Relaxed structures from a DFT study of Mg at the Σ11 (332)[1-10] symmetric tilt grain boundary in fcc Al

They can include metastable forms and reference structures, such as a clean host or a free molecule. Learned potentials proposed many of the starting structures, and made any amorphous part.

A slab (Al203Mg), relaxed in r2SCAN with the first 30 atoms held:
204
Lattice="8.4739 0 0 0 13.2488 0 0 0 41.64" pbc="T T F"
Al 0.709 12.989 18.956
Al 3.534 12.989 18.956
Al 6.359 12.989 18.956
Al 2.122 10.526 19.146
Al 4.946 10.526 19.146
Al 7.771 10.526 19.146
Al 0.709 8.009 19.577
Al 3.534 8.009 19.577
Al 6.359 8.009 19.577
Al 0.709 3.292 20.219
Al 3.534 3.292 20.219
Al 6.359 3.292 20.219
Al 2.122 5.7 20.193
Al 4.946 5.7 20.193
Al 7.771 5.7 20.193
Al 0.709 9.916 21.426
Al 3.534 9.916 21.426
Al 6.359 9.916 21.426
Al 2.122 12.325 21.452
Al 4.946 12.325 21.452
Al 7.771 12.325 21.452
Al 0.709 1.384 22.068
Al 3.534 1.384 22.068
Al 6.359 1.384 22.068
Al 2.122 3.902 22.499
Al 4.946 3.902 22.499
Al 7.771 3.902 22.499
Al 0.709 6.365 22.689
Al 3.534 6.365 22.689
Al 6.359 6.365 22.689
Al 2.15 3.142 6.396
Al 4.975 3.143 6.396
Al 7.8 3.143 6.396
Al 0.734 0.782 6.789
Al 3.558 0.782 6.79
Al 6.383 0.782 6.79
Al 2.14 11.676 7.183
Al 4.965 11.676 7.183
Al 7.79 11.676 7.183
Al 0.728 9.319 7.599
Al 3.553 9.318 7.598
Al 6.377 9.318 7.598
Al 2.143 6.955 8.012
Al 4.968 6.955 8.011
Al 7.793 6.955 8.012
Al 0.731 4.573 8.362
Al 3.555 4.573 8.362
Al 6.38 4.573 8.362
Al 2.139 2.103 8.921
Al 4.963 2.104 8.921
Al 7.788 2.104 8.921
Al 0.727 12.938 9.344
Al 3.551 12.938 9.344
Al 6.376 12.938 9.344
Al 2.137 10.536 9.757
Al 4.961 10.535 9.757
Al 7.786 10.536 9.757
Al 0.724 8.137 10.188
Al 3.549 8.137 10.188
Al 6.374 8.137 10.188
Al 2.137 5.722 10.578
Al 4.962 5.722 10.579
Al 7.787 5.722 10.578
Al 0.727 3.332 10.995
Al 3.552 3.332 10.995
Al 6.377 3.332 10.995
Al 2.142 0.909 11.481
Al 4.966 0.909 11.481
Al 7.791 0.909 11.481
Al 0.73 11.732 11.904
Al 3.554 11.731 11.904
Al 6.379 11.732 11.904
Al 2.137 9.328 12.332
Al 4.961 9.328 12.332
Al 7.786 9.328 12.332
Al 0.719 6.92 12.728
Al 3.543 6.92 12.728
Al 6.368 6.92 12.729
Al 2.129 4.514 13.151
Al 4.954 4.514 13.151
Al 7.778 4.514 13.151
Al 0.719 2.117 13.604
Al 3.544 2.117 13.604
Al 6.368 2.117 13.604
Al 2.133 12.95 14.027
Al 4.957 12.949 14.027
Al 7.782 12.95 14.027
Al 0.72 10.561 14.49
Al 3.545 10.561 14.49
Al 6.369 10.561 14.49
Al 2.129 8.137 14.886
Al 4.954 8.137 14.886
Al 7.778 8.137 14.886
Al 0.716 5.727 15.279
Al 3.541 5.727 15.279
Al 6.365 5.727 15.28
Al 2.126 3.314 15.732
Al 4.951 3.315 15.733
Al 7.775 3.315 15.732
Al 0.713 0.883 16.155
Al 3.538 0.884 16.155
Al 6.363 0.884 16.154
Al 2.128 11.775 16.662
Al 4.953 11.775 16.661
Al 7.777 11.775 16.662
Al 0.714 9.328 17.029
Al 3.539 9.328 17.029
Al 6.363 9.329 17.029
Al 2.124 6.916 17.438
Al 4.948 6.916 17.438
Al 7.773 6.916 17.438
Al 0.709 4.567 17.847
Al 3.534 4.567 17.847
Al 6.358 4.567 17.847
Al 2.123 2.054 18.244
Al 4.948 2.055 18.243
Al 7.773 2.055 18.243
Al 2.123 8.68 23.403
Al 4.948 8.678 23.403
Al 7.774 8.678 23.403
Al 0.709 11.191 23.798
Al 3.532 11.191 23.798
Al 6.358 11.191 23.797
Al 2.122 0.292 24.206
Al 4.947 0.291 24.208
Al 7.772 0.292 24.206
Al 0.714 2.705 24.615
Al 3.538 2.705 24.616
Al 6.363 2.706 24.615
Al 2.129 5.153 24.983
Al 4.953 5.153 24.983
Al 7.778 5.152 24.982
Al 0.714 7.508 25.493
Al 3.538 7.508 25.492
Al 6.363 7.508 25.492
Al 2.127 9.939 25.914
Al 4.951 9.938 25.911
Al 7.776 9.939 25.913
Al 0.717 12.349 26.365
Al 3.54 12.351 26.364
Al 6.365 12.351 26.363
Al 2.128 1.513 26.756
Al 4.953 1.514 26.756
Al 7.778 1.514 26.757
Al 0.719 3.94 27.156
Al 3.544 3.94 27.156
Al 6.369 3.94 27.155
Al 2.131 6.326 27.624
Al 4.957 6.326 27.622
Al 7.784 6.326 27.624
Al 0.719 8.74 28.044
Al 3.543 8.74 28.046
Al 6.368 8.74 28.047
Al 2.129 11.135 28.494
Al 4.954 11.137 28.491
Al 7.778 11.135 28.496
Al 0.719 0.296 28.91
Al 3.544 0.297 28.908
Al 6.369 0.297 28.909
Al 2.136 2.707 29.308
Al 4.961 2.703 29.308
Al 7.787 2.706 29.31
Al 3.552 5.109 29.744
Al 6.38 5.108 29.744
Al 0.728 5.114 29.757
Al 2.139 7.532 30.175
Al 4.965 7.533 30.171
Al 7.792 7.532 30.175
Al 3.545 9.948 30.657
Al 6.381 9.948 30.658
Al 0.726 9.953 30.659
Al 4.96 12.347 31.047
Al 2.134 12.35 31.059
Al 7.786 12.35 31.058
Al 0.722 1.512 31.448
Al 6.373 1.513 31.45
Al 3.546 1.513 31.451
Al 2.133 3.908 31.882
Al 4.961 3.909 31.881
Al 7.787 3.909 31.881
Al 0.726 6.317 32.337
Al 3.548 6.315 32.306
Al 6.376 6.315 32.307
Al 4.962 8.735 32.729
Al 2.131 8.718 32.754
Al 7.796 8.718 32.755
Al 0.728 11.197 33.272
Al 3.556 11.198 33.26
Al 6.376 11.198 33.258
Al 2.144 0.323 33.62
Al 4.967 0.32 33.623
Al 7.788 0.322 33.62
Al 0.726 2.667 34.027
Al 3.554 2.682 34.04
Al 6.372 2.682 34.039
Al 4.963 5.039 34.44
Al 2.16 5.019 34.456
Al 7.767 5.019 34.456
Al 3.591 7.417 34.859
Al 6.346 7.418 34.861
Mg 0.73 7.383 35.181
Al 2.194 9.838 35.25
Al 4.971 9.832 35.251
Al 7.747 9.84 35.253

A slab (Al203Mg), relaxed in r2SCAN with the first 30 atoms held:
204
Lattice="8.4739 0 0 0 13.2488 0 0 0 41.64" pbc="T T F"
Al 0.709 12.989 18.956
Al 3.534 12.989 18.956
Al 6.359 12.989 18.956
Al 2.122 10.526 19.146
Al 4.946 10.526 19.146
Al 7.771 10.526 19.146
Al 0.709 8.009 19.577
Al 3.534 8.009 19.577
Al 6.359 8.009 19.577
Al 0.709 3.292 20.219
Al 3.534 3.292 20.219
Al 6.359 3.292 20.219
Al 2.122 5.7 20.193
Al 4.946 5.7 20.193
Al 7.771 5.7 20.193
Al 0.709 9.916 21.426
Al 3.534 9.916 21.426
Al 6.359 9.916 21.426
Al 2.122 12.325 21.452
Al 4.946 12.325 21.452
Al 7.771 12.325 21.452
Al 0.709 1.384 22.068
Al 3.534 1.384 22.068
Al 6.359 1.384 22.068
Al 2.122 3.902 22.499
Al 4.946 3.902 22.499
Al 7.771 3.902 22.499
Al 0.709 6.365 22.689
Al 3.534 6.365 22.689
Al 6.359 6.365 22.689
Al 2.151 3.141 6.397
Al 4.975 3.141 6.398
Al 7.8 3.141 6.397
Al 0.734 0.78 6.79
Al 3.558 0.78 6.79
Al 6.383 0.78 6.79
Al 2.14 11.675 7.183
Al 4.965 11.675 7.183
Al 7.79 11.675 7.183
Al 0.728 9.317 7.598
Al 3.553 9.317 7.598
Al 6.377 9.317 7.598
Al 2.144 6.954 8.011
Al 4.968 6.954 8.011
Al 7.793 6.954 8.011
Al 0.731 4.572 8.363
Al 3.556 4.572 8.362
Al 6.381 4.572 8.362
Al 2.139 2.102 8.921
Al 4.963 2.102 8.922
Al 7.788 2.102 8.922
Al 0.727 12.936 9.345
Al 3.551 12.936 9.345
Al 6.376 12.936 9.345
Al 2.136 10.534 9.757
Al 4.961 10.534 9.757
Al 7.786 10.534 9.757
Al 0.724 8.136 10.188
Al 3.549 8.135 10.188
Al 6.374 8.136 10.188
Al 2.138 5.721 10.578
Al 4.962 5.721 10.578
Al 7.787 5.721 10.578
Al 0.728 3.331 10.996
Al 3.553 3.331 10.996
Al 6.377 3.331 10.996
Al 2.142 0.908 11.481
Al 4.966 0.908 11.481
Al 7.791 0.908 11.481
Al 0.729 11.73 11.904
Al 3.554 11.73 11.904
Al 6.378 11.73 11.904
Al 2.136 9.327 12.332
Al 4.961 9.327 12.332
Al 7.786 9.327 12.332
Al 0.719 6.919 12.729
Al 3.543 6.919 12.729
Al 6.368 6.919 12.728
Al 2.129 4.514 13.151
Al 4.954 4.513 13.151
Al 7.779 4.513 13.151
Al 0.719 2.116 13.604
Al 3.544 2.116 13.604
Al 6.368 2.116 13.604
Al 2.132 12.949 14.027
Al 4.957 12.949 14.027
Al 7.782 12.949 14.027
Al 0.719 10.56 14.491
Al 3.544 10.56 14.49
Al 6.369 10.56 14.491
Al 2.129 8.135 14.886
Al 4.953 8.136 14.886
Al 7.778 8.136 14.886
Al 0.716 5.726 15.28
Al 3.541 5.726 15.28
Al 6.365 5.726 15.28
Al 2.126 3.314 15.733
Al 4.951 3.314 15.733
Al 7.775 3.314 15.733
Al 0.713 0.883 16.155
Al 3.538 0.883 16.155
Al 6.363 0.884 16.155
Al 2.128 11.775 16.661
Al 4.952 11.775 16.662
Al 7.777 11.775 16.662
Al 0.714 9.328 17.029
Al 3.538 9.328 17.029
Al 6.363 9.328 17.029
Al 2.123 6.915 17.439
Al 4.948 6.915 17.438
Al 7.772 6.915 17.438
Al 0.709 4.567 17.848
Al 3.533 4.567 17.848
Al 6.358 4.567 17.848
Al 2.123 2.054 18.243
Al 4.948 2.054 18.243
Al 7.772 2.054 18.244
Al 2.124 8.68 23.402
Al 4.949 8.68 23.402
Al 7.773 8.681 23.401
Al 0.71 11.194 23.797
Al 3.534 11.193 23.798
Al 6.358 11.194 23.797
Al 2.124 0.291 24.206
Al 4.947 0.292 24.207
Al 7.774 0.293 24.209
Al 0.714 2.703 24.617
Al 3.538 2.703 24.616
Al 6.364 2.702 24.615
Al 2.128 5.147 24.984
Al 4.952 5.148 24.982
Al 7.777 5.148 24.982
Al 0.714 7.505 25.487
Al 3.538 7.505 25.486
Al 6.362 7.506 25.485
Al 2.126 9.941 25.912
Al 4.951 9.939 25.909
Al 7.777 9.94 25.91
Al 0.718 12.351 26.369
Al 3.539 12.352 26.368
Al 6.366 12.352 26.364
Al 2.129 1.51 26.762
Al 4.952 1.51 26.765
Al 7.78 1.511 26.764
Al 0.721 3.931 27.158
Al 3.544 3.932 27.157
Al 6.369 3.931 27.155
Al 2.134 6.323 27.614
Al 4.957 6.321 27.613
Al 7.784 6.322 27.615
Al 0.722 8.738 28.032
Al 3.544 8.739 28.031
Al 6.37 8.738 28.034
Al 2.13 11.142 28.503
Al 4.955 11.138 28.492
Al 7.781 11.136 28.49
Al 0.721 0.296 28.928
Al 3.542 0.295 28.927
Al 6.368 0.295 28.916
Al 2.136 2.699 29.323
Al 4.955 2.695 29.322
Al 7.79 2.696 29.323
Al 0.73 5.103 29.74
Al 3.553 5.103 29.74
Al 6.379 5.102 29.734
Al 2.142 7.531 30.16
Al 4.966 7.53 30.158
Al 7.793 7.529 30.156
Al 0.729 9.95 30.637
Al 6.379 9.949 30.638
Al 3.553 9.951 30.637
Al 4.965 12.346 31.061
Al 7.785 12.345 31.064
Al 2.138 12.356 31.108
Al 0.734 1.507 31.49
Al 3.541 1.504 31.493
Al 6.375 1.516 31.456
Al 2.136 3.91 31.893
Al 4.96 3.913 31.882
Al 7.787 3.913 31.882
Al 0.726 6.314 32.292
Al 3.552 6.316 32.292
Al 6.375 6.308 32.295
Al 2.14 8.721 32.716
Al 4.967 8.713 32.715
Al 7.785 8.714 32.715
Al 0.702 11.151 33.239
Al 3.584 11.153 33.241
Al 6.379 11.168 33.256
Al 5.005 0.324 33.637
Al 7.754 0.325 33.634
Mg 2.142 0.261 33.985
Al 6.373 2.735 34.034
Al 0.711 2.743 34.058
Al 3.566 2.741 34.057
Al 2.136 5.092 34.454
Al 4.96 5.076 34.464
Al 7.788 5.077 34.462
Al 0.734 7.429 34.853
Al 3.551 7.429 34.853
Al 6.38 7.417 34.853
Al 2.147 9.813 35.229
Al 4.976 9.768 35.249
Al 7.792 9.769 35.249

A slab (Al204), relaxed in r2SCAN with the first 30 atoms held:
204
Lattice="8.4739 0 0 0 13.2488 0 0 0 41.64" pbc="T T F"
Al 0.709 12.989 18.956
Al 3.534 12.989 18.956
Al 6.359 12.989 18.956
Al 2.122 10.526 19.146
Al 4.946 10.526 19.146
Al 7.771 10.526 19.146
Al 0.709 8.009 19.577
Al 3.534 8.009 19.577
Al 6.359 8.009 19.577
Al 0.709 3.292 20.219
Al 3.534 3.292 20.219
Al 6.359 3.292 20.219
Al 2.122 5.7 20.193
Al 4.946 5.7 20.193
Al 7.771 5.7 20.193
Al 0.709 9.916 21.426
Al 3.534 9.916 21.426
Al 6.359 9.916 21.426
Al 2.122 12.325 21.452
Al 4.946 12.325 21.452
Al 7.771 12.325 21.452
Al 0.709 1.384 22.068
Al 3.534 1.384 22.068
Al 6.359 1.384 22.068
Al 2.122 3.902 22.499
Al 4.946 3.902 22.499
Al 7.771 3.902 22.499
Al 0.709 6.365 22.689
Al 3.534 6.365 22.689
Al 6.359 6.365 22.689
Al 2.151 3.142 6.397
Al 4.976 3.142 6.397
Al 7.801 3.142 6.397
Al 0.735 0.781 6.79
Al 3.559 0.781 6.79
Al 6.384 0.781 6.79
Al 2.141 11.675 7.184
Al 4.966 11.675 7.183
Al 7.79 11.675 7.184
Al 0.729 9.318 7.598
Al 3.553 9.318 7.598
Al 6.378 9.318 7.598
Al 2.144 6.955 8.011
Al 4.969 6.955 8.011
Al 7.793 6.955 8.011
Al 0.732 4.572 8.362
Al 3.556 4.572 8.362
Al 6.381 4.572 8.362
Al 2.14 2.103 8.921
Al 4.964 2.103 8.921
Al 7.789 2.103 8.921
Al 0.728 12.937 9.345
Al 3.552 12.937 9.345
Al 6.377 12.937 9.345
Al 2.137 10.535 9.757
Al 4.962 10.535 9.757
Al 7.787 10.535 9.757
Al 0.725 8.136 10.188
Al 3.549 8.136 10.188
Al 6.374 8.136 10.188
Al 2.138 5.722 10.578
Al 4.963 5.722 10.578
Al 7.788 5.722 10.578
Al 0.728 3.332 10.996
Al 3.553 3.332 10.996
Al 6.378 3.332 10.996
Al 2.142 0.909 11.481
Al 4.967 0.909 11.481
Al 7.792 0.909 11.481
Al 0.73 11.731 11.904
Al 3.555 11.731 11.904
Al 6.379 11.731 11.904
Al 2.137 9.328 12.332
Al 4.962 9.328 12.332
Al 7.786 9.328 12.332
Al 0.719 6.92 12.729
Al 3.544 6.92 12.729
Al 6.369 6.92 12.729
Al 2.13 4.514 13.151
Al 4.954 4.514 13.151
Al 7.779 4.514 13.151
Al 0.719 2.117 13.604
Al 3.544 2.117 13.604
Al 6.369 2.117 13.604
Al 2.133 12.949 14.027
Al 4.958 12.949 14.027
Al 7.782 12.949 14.027
Al 0.72 10.56 14.491
Al 3.545 10.56 14.491
Al 6.369 10.56 14.491
Al 2.129 8.136 14.886
Al 4.954 8.136 14.886
Al 7.779 8.136 14.886
Al 0.716 5.727 15.28
Al 3.541 5.727 15.28
Al 6.366 5.727 15.28
Al 2.126 3.314 15.733
Al 4.951 3.314 15.733
Al 7.776 3.314 15.733
Al 0.714 0.883 16.155
Al 3.538 0.883 16.155
Al 6.363 0.883 16.155
Al 2.128 11.775 16.662
Al 4.953 11.775 16.662
Al 7.777 11.775 16.662
Al 0.714 9.328 17.03
Al 3.539 9.328 17.03
Al 6.363 9.328 17.03
Al 2.124 6.916 17.439
Al 4.948 6.916 17.439
Al 7.773 6.916 17.439
Al 0.709 4.567 17.848
Al 3.534 4.567 17.847
Al 6.358 4.567 17.847
Al 2.124 2.054 18.244
Al 4.948 2.054 18.244
Al 7.773 2.055 18.243
Al 2.123 8.68 23.402
Al 4.948 8.679 23.402
Al 7.773 8.68 23.402
Al 0.709 11.192 23.797
Al 3.533 11.192 23.797
Al 6.358 11.192 23.797
Al 2.123 0.292 24.207
Al 4.948 0.292 24.207
Al 7.773 0.292 24.207
Al 0.714 2.705 24.615
Al 3.538 2.705 24.615
Al 6.363 2.705 24.615
Al 2.127 5.152 24.983
Al 4.952 5.152 24.983
Al 7.777 5.152 24.983
Al 0.713 7.509 25.491
Al 3.538 7.509 25.491
Al 6.362 7.509 25.491
Al 2.126 9.941 25.912
Al 4.95 9.941 25.912
Al 7.775 9.941 25.912
Al 0.715 12.353 26.366
Al 3.54 12.353 26.365
Al 6.365 12.353 26.365
Al 2.128 1.514 26.759
Al 4.953 1.514 26.759
Al 7.777 1.514 26.759
Al 0.719 3.938 27.155
Al 3.544 3.938 27.155
Al 6.368 3.938 27.155
Al 2.132 6.327 27.618
Al 4.957 6.327 27.618
Al 7.781 6.327 27.618
Al 0.718 8.743 28.041
Al 3.543 8.743 28.041
Al 6.368 8.743 28.041
Al 2.128 11.141 28.494
Al 4.953 11.141 28.494
Al 7.778 11.141 28.494
Al 0.718 0.298 28.917
Al 3.542 0.298 28.917
Al 6.367 0.298 28.917
Al 2.135 2.706 29.313
Al 4.96 2.706 29.313
Al 7.785 2.706 29.313
Al 0.729 5.109 29.741
Al 3.553 5.109 29.741
Al 6.378 5.109 29.741
Al 2.141 7.536 30.165
Al 4.965 7.536 30.164
Al 7.79 7.536 30.164
Al 3.551 9.959 30.65
Al 0.727 9.959 30.65
Al 6.376 9.959 30.65
Al 2.137 12.349 31.067
Al 4.961 12.349 31.067
Al 7.786 12.349 31.067
Al 0.723 1.515 31.457
Al 3.548 1.515 31.457
Al 6.372 1.515 31.458
Al 2.135 3.914 31.888
Al 4.96 3.914 31.889
Al 7.785 3.914 31.889
Al 0.726 6.316 32.301
Al 3.55 6.316 32.301
Al 6.375 6.316 32.301
Al 2.138 8.731 32.725
Al 4.962 8.731 32.724
Al 7.787 8.731 32.724
Al 0.73 11.2 33.283
Al 3.554 11.2 33.283
Al 6.379 11.2 33.283
Al 2.142 0.334 33.634
Al 4.967 0.334 33.634
Al 7.792 0.334 33.634
Al 0.727 2.697 34.047
Al 3.552 2.697 34.047
Al 6.376 2.697 34.048
Al 2.139 5.055 34.462
Al 4.964 5.055 34.462
Al 7.789 5.055 34.462
Al 0.733 7.409 34.856
Al 3.557 7.409 34.856
Al 6.382 7.409 34.855
Al 2.149 9.77 35.249
Al 4.974 9.77 35.249
Al 7.799 9.77 35.249
